Calculated properties

formula, symmetry, case, theory, remark, avg. NN distance rNN [angstrom], film thickness measured between the outermost atomic centers [angstrom], shortest interatomic distance d_min [angstrom]
FeCu4Al5, P4/mmm, "(101) surface, 11.5 Å film", DFT-PBEsol, doubtful, 2.480, 10.59, 2.369
HgZnSe2(11-20) surface, "P3m1, trigonal", 4.1 Å film, DFT (r2SCAN), -, 2.429, 2.716, 2.377